Computed values

formula  system  method  remark  result
SiCl2F_ad → SiCl2_ad + F_ad on RhSi(011) (MnP-type, Si-terminated, axes b < a < c)  -  RPBE//rev-vdW-DF2  -  activation barrier relative to the adsorbed reactant 0.26 eV
reaction Ir(Me-amd)* → Ir(CH3NC(CH3)NCH2)* + H* on Al/Ir-terminated IrAl(110)  Me-amd: N,N'-dimethylacetamidinate  optB88-vdW//rev-vdW-DF2  the same calculation in rev-vdW-DF2 missed its lab check  activation barrier relative to the adsorbed reactant 0.50 eV
CHCHC(ads) → CHCC(ads) + H(ads) on ε-TaN(10-11) (N termination)  -  r2SCAN+rVV10//rev-vdW-DF2  the same calculation in rev-vdW-DF2 missed its lab check; a much lower path may exist  activation barrier relative to the adsorbed reactant 1.85 eV
the reaction CHC* → CH* + C* on Ru(0001) precovered with 3.9 N per nm²  1.02 nm² cell  optB88-vdW//rev-vdW-DF2  the same calculation in rev-vdW-DF2 missed its lab check on clean surfaces' barriers; the layer rearranges into a higher form than its reference, and a lower one may exist; the search may have missed a lower arrangement of the layer  activation barrier relative to the adsorbed reactant 1.21 eV; reverse activation barrier from the separately adsorbed products 0.88 eV; difference in gas-referenced transition-state energy between the covered and clean surfaces (covered − clean) 0.96 eV
BHOC(CH3)(CHC(CH3)(O))* → BH* + acac* on Ir(211)  acac: acetylacetonate  rev-vdW-DF2  this method missed its lab check  activation barrier relative to the adsorbed reactant 0.84 eV
*Mo(PF3)6 → *Mo(PF3)5 + *PF3 on the Si-terminated (110) facet of Mo3Si  -  rev-vdW-DF2  this method missed its lab check  activation barrier relative to the adsorbed reactant 1.34 eV; E_a,app (from the gas-phase reactant) 0.86 eV
CH2C(CH)CH2* dissociation to CH2CCH2* + CH* on Si-terminated WSi2(112) (tetragonal phase)  -  rev-vdW-DF2  this method missed its lab check; the barrier may be too low, as DFT didn't follow the whole path  activation barrier relative to the adsorbed reactant 1.43 eV
dissociation of adsorbed TiBr into adsorbed Ti and Br atoms on the Si-terminated (021) surface of C49-TiSi2 (lattice constants a < c < b)  -  rev-vdW-DF2  this method missed its lab check; the surface itself rearranges  activation barrier relative to the adsorbed reactant 1.03 eV
bond scission of adsorbed CF2 that gives CF* and F* on rhodium (211)  -  RPBE//rev-vdW-DF2  -  activation barrier relative to the adsorbed reactant 0.87 eV
the reaction CH3CN* → CH2CN* + H* on Si-terminated CoSi2(111)  -  r2SCAN+rVV10//rev-vdW-DF2  the same calculation in rev-vdW-DF2 missed its lab check  activation barrier relative to the adsorbed reactant 1.55 eV; E_a,app (from the gas-phase reactant) 0.04 eV
the reaction CH3CN* → CH3C* + N* on Al/Ni-terminated NiAl(110)  -  r2SCAN+rVV10//rev-vdW-DF2  the same calculation in rev-vdW-DF2 missed its lab check  activation barrier relative to the adsorbed reactant 1.66 eV; E_a,app (from the gas-phase reactant) 0.28 eV
reaction Mo(N(CH3)2)2(NH3)* → Mo(N(CH3)2)2(NH2)* + H* on Mo/N-terminated β-Mo2N(001)  -  rev-vdW-DF2  this method missed its lab check; the barrier may be too low, as DFT didn't follow the whole path  activation barrier relative to the adsorbed reactant 0.80 eV
bond scission of adsorbed CH3CH(CH)NCHCNC(CH2)CH2 that gives CH3CH(C)NCHCNC(CH2)CH2* and H* on nickel (111)  -  RPBE//rev-vdW-DF2  -  activation barrier relative to the adsorbed reactant 0.59 eV
the reaction CH3* → CH2* + H* on Al-terminated θ-CuAl2(001) precovered with 8.2 CH3 per nm²  1.46 nm² cell  optB88-vdW//rev-vdW-DF2  the same calculation in rev-vdW-DF2 missed its lab check on clean surfaces' barriers; the surface itself rearranges; the layer rearranges into a higher form than its reference, and a lower one may exist  activation barrier relative to the adsorbed reactant 1.74 eV; reverse activation barrier from the separately adsorbed products 1.73 eV; difference in gas-referenced transition-state energy between the covered and clean surfaces (covered − clean) 1.23 eV
Rh(CH3)(CO)2* → Rh(CO)2* + CH3* on Al/Rh-terminated RhAl(110)  -  r2SCAN+rVV10//rev-vdW-DF2  the same calculation in rev-vdW-DF2 missed its lab check  activation barrier relative to the adsorbed reactant 0.41 eV
bond scission of adsorbed MoOI that gives MoI* and O* on molybdenum (321)  -  optB88-vdW//rev-vdW-DF2  the same calculation in rev-vdW-DF2 missed its lab check  activation barrier relative to the adsorbed reactant 0.64 eV